According to PBE, MoNb4C2N3 (No. 166) (at 5 GPa) (remark: doubtful: the k-mesh, or the interpolation on it, may be too coarse) has a mean density of states in a window of roughly ±0.2 eV centred on EF of 0.495 states/eV per atom.

According to LDA (VWN), TaVCSi (No. 160) (at 15 GPa) has a mean density of states in a window of roughly ±0.2 eV centred on EF of 0.883 states/eV per atom and a Fermi-surface average of vF of 3.486 10⁵ m/s.

At the LDA level, LiCdAuSn (F-43m) (on the lattice of LiMgAuSn) shows a mean density of states in a window of roughly ±0.2 eV centred on EF of 0.222 states/eV per atom and a Fermi-surface average of vF of 10.71 10⁵ m/s.

At the RPBE level, SrNi2GaSi (No. 107) shows a mean density of states in a window of roughly ±0.2 eV centred on EF of 0.616 states/eV per atom.

According to PBE, MnP-type PdSi (Pnma) (+1.5% biaxial strain in the (001) plane, other dimensions held) has a mean density of states in a window of roughly ±0.2 eV centred on EF of 0.295 states/eV per atom, an energy difference ΔE with respect to the unstrained lattice of 6.560 meV atom⁻¹ and an average in-plane stress (tensile positive) of 4.466 GPa.

At the LDA level, In2NAs (No. 160) (+1% [0001] uniaxial strain) shows a mean density of states in a window of roughly ±0.2 eV centred on EF of 0.154 states/eV per atom.

At the r2SCAN level, L10 NiFe (No. 123) shows a mean density of states in a window of roughly ±0.2 eV centred on EF of 0.602 states/eV per atom, a Fermi-surface average of vF of 5.311 10⁵ m/s, a spin polarisation near the Fermi level of -56.28 % and a highest spin magnetic moment among all atomic sites of 2.910 μ_B. In the lab, Fe0.5Ni0.5 (alloy, Fm-3m) shows an ordered moment of 2.6 μB (for Fe, neutron diffraction and magnetometry).

According to optB88-vdW, ScGe2InTe5 (No. 156) (at 1 GPa) has a mean density of states in a window of roughly ±0.2 eV centred on EF of 0.412 states/eV per atom.

According to PBEsol, NbInS2 (No. 187) has a mean density of states in a window of roughly ±0.2 eV centred on EF of 0.311 states/eV per atom.

According to LDA, BaSrRu2O6 (No. 123) ((001) in-plane biaxial strain of -1.5%) has a mean density of states in a window of roughly ±0.2 eV centred on EF of 0.738 states/eV per atom.

At the PBEsol level, Nb4ZrN5 (No. 166) shows a mean density of states in a window of roughly ±0.2 eV centred on EF of 0.429 states/eV per atom.

At the revPBE level, PtSn4 (Ccce) (-2% biaxial strain in the (001) plane) shows a mean density of states in a window of roughly ±0.2 eV centred on EF of 0.315 states/eV per atom, an energy difference ΔE with respect to the unstrained lattice of 6.571 meV atom⁻¹ and an average in-plane stress (tensile positive) of -2.281 GPa.

According to PBEsol, SnAs2Se4 (No. 119) has a mean density of states in a window of roughly ±0.2 eV centred on EF of 0.263 states/eV per atom.

According to LAK, WMoGe2Si2 (P4mm) has a mean density of states in a window of roughly ±0.2 eV centred on EF of 0.076 states/eV per atom.

At the PBEsol+D3(BJ) level, InBi (indium bismuthide) (No. 12) (at the lattice parameters of InSb) shows a mean density of states in a window of roughly ±0.2 eV centred on EF of 0.493 states/eV per atom and a Fermi-surface average of vF of 11.98 10⁵ m/s.

According to vdW-DF-C09, MnSSe (No. 10) has a mean density of states in a window of roughly ±0.2 eV centred on EF of 0.538 states/eV per atom, a spin polarisation near the Fermi level of -23.67 % and a highest spin magnetic moment among all atomic sites of 2.845 μ_B.

According to LDA, RuWO5 (Amm2) has a mean density of states in a window of roughly ±0.2 eV centred on EF of 0.244 states/eV per atom.

At the WC level, Ti3MoSi3Ge (Pmm2) (+0.8% biaxial strain in the (100) plane) shows a mean density of states in a window of roughly ±0.2 eV centred on EF of 0.602 states/eV per atom.

According to WC, WMo5 (C2/m) (+3% biaxial strain in the (100) plane, other dimensions held) has a mean density of states in a window of roughly ±0.2 eV centred on EF of 0.612 states/eV per atom.

According to AM05+SOC, NiRu (No. 123) (at the lattice parameters of NiFe) has a mean density of states in a window of roughly ±0.2 eV centred on EF of 1.165 states/eV per atom and a highest spin magnetic moment among all atomic sites of 0.000 μ_B.

At the PBE+D3(BJ) level, TaMoSe4 (P-6m2) (+3% uniaxial strain along [11-20]) shows a mean density of states in a window of roughly ±0.2 eV centred on EF of 0.435 states/eV per atom.

According to r2SCAN, ordered NiGe0.25Si0.75 (No. 6) ((001) in-plane biaxial strain of +1%) has a mean density of states in a window of roughly ±0.2 eV centred on EF of 0.253 states/eV per atom.

According to PBE, Re2Cr (No. 164) (+2.4% biaxial strain parallel to (10-10), zero out-of-plane strain) has a mean density of states in a window of roughly ±0.2 eV centred on EF of 1.181 states/eV per atom, an energy difference ΔE with respect to the unstrained lattice of 33.18 meV atom⁻¹ and an average in-plane stress (tensile positive) of 15.27 GPa.

According to LDA, a 2D sheet of MgGeSe3 has a mean density of states in a window of roughly ±0.2 eV centred on EF of 0.419 states/eV per atom.